Calculated properties

HSE06 + one-dimensional multiphonon theory run on wurtzite gallium nitride, complex of interstitial N and In replacing Ga, net spin 1 μB at charge +2 and 2 μB at charge +1 (remark: the pair isn't bound at some charges; other routes probably dominate; such values missed their lab check badly, and real capture can be far faster) finished: σn (direct multiphonon, 300 K, q = +2) = 4.1e-22 cm², σn (direct multiphonon, 150 K, q = +2) = 1.5e-23 cm², σn (direct multiphonon, 450 K, q = +2) = 7.6e-21 cm², electron capture coefficient Cn at 300 K by direct multiphonon capture, initial charge state +2 = 1.1e-14 cm³/s, thermal activation energy of σn near 300 K, electron capture at q = +2 = 0.17 eV
DD-r2SCAN + one-dimensional multiphonon theory with HSE06 coupling run on zinc-blende GaP [F-43m], Ag on Ga's site, net spin 2 μB at charge 0 and 1 μB at charge -1 (remark: the spin is unsure; from an extrapolated curve; other routes probably dominate; such values missed their lab check badly, and real capture can be far faster) finished: direct multiphonon-emission cross section for valence-band hole capture at 300 K, q = -1 = 2.2e-17 cm²
DD-r2SCAN + one-dimensional multiphonon theory with HSE06 coupling run on 4H-silicon carbide, complex of Mg replacing Si and B replacing C, on the quasi-cubic site of C and the quasi-cubic site of Si, net spin 0 μB at charge -1 and 1 μB at charge -2, in a metastable form at charge -1 (remark: other routes probably dominate; depends on where the coupling is taken; such values missed their lab check badly, and real capture can be far faster) finished: direct multiphonon-emission cross section for valence-band hole capture at 300 K, q = -2 = 3.5e-23 cm²
r2SCAN + one-dimensional multiphonon theory with HSE06 coupling run on HZO [Pc, #7], Cr replacing Hf, net spin 2 μB at charge 0 and 3 μB at charge -1 (remark: such values missed their lab check badly, and real capture can be far faster) finished: σn (direct multiphonon, 300 K, q = 0) = 4e-22 cm²
HSE06 + one-dimensional multiphonon theory run on monoclinic zirconia, Sn replacing Zr, net spin 0 μB at charge 0 and 1 μB at charge -1 (remark: one charge is never the lowest (negative U); from an extrapolated curve; near or past the s-wave limit, so it only shows fast capture; such values missed their lab check badly, and real capture can be far faster) finished: σn (direct multiphonon, 300 K, q = 0) = 6.3e-14 cm², σn (direct multiphonon, 150 K, q = 0) = 9e-14 cm², σn (direct multiphonon, 450 K, q = 0) = 5.1e-14 cm², electron capture coefficient Cn at 300 K by direct multiphonon capture, initial charge state 0 = 4.2e-07 cm³/s, thermal activation energy of σn near 300 K, electron capture at q = 0 = -0.01 eV
HSE06 + one-dimensional multiphonon theory run on alpha-quartz silica [P3221, #154], complex of an O vacancy and Al replacing Si, net spin 0 μB at charge +1 and 1 μB at charge 0, in a metastable form at charge +1 (remark: it has rearranged away from the named sites; one charge is never the lowest (negative U); the carrier changes its orbital on the way; one vibration describes it poorly; depends on where the coupling is taken; such values missed their lab check badly, and real capture can be far faster) finished: direct multiphonon-emission cross section for valence-band hole capture at 300 K, q = 0 = 2.9e-17 cm², direct multiphonon-emission cross section for valence-band hole capture at 150 K, q = 0 = 1.6e-17 cm², direct multiphonon-emission cross section for valence-band hole capture at 450 K, q = 0 = 4.6e-17 cm², Cp (300 K, direct multiphonon capture, defect charge q = 0 before capture) = 1.7e-10 cm³/s, thermal activation energy of σp near 300 K, hole capture by the defect in charge state 0 = 0.03 eV
DD-r2SCAN + one-dimensional multiphonon theory with HSE06 coupling run on theta-alumina, Hf replacing Al, on the Al site with 6 O neighbours at a mean 1.93 Å, net spin 0 μB at charge +1 and 1 μB at charge 0 (remark: near or past the s-wave limit, so it only shows fast capture; such values missed their lab check badly, and real capture can be far faster) finished: σn (direct multiphonon, 300 K, q = +1) = 3.9e-13 cm²
HSE06 + one-dimensional multiphonon theory run on tetragonal SrTiO3 [I4/mcm], Cd on Ti's site, net spin 1 μB at charge +1 and 0 μB at charge 0, in a metastable form at charge 0 (remark: depends on the cell's size; may include a distortion of the host itself; from an extrapolated curve; such values missed their lab check badly, and real capture can be far faster) finished: direct multiphonon-emission cross section for valence-band hole capture at 300 K, q = 0 = 3.4e-17 cm², direct multiphonon-emission cross section for valence-band hole capture at 150 K, q = 0 = 6e-18 cm², direct multiphonon-emission cross section for valence-band hole capture at 450 K, q = 0 = 8.1e-17 cm², Cp (300 K, direct multiphonon capture, defect charge q = 0 before capture) = 2.2e-10 cm³/s, thermal activation energy of σp near 300 K, hole capture by the defect in charge state 0 = 0.06 eV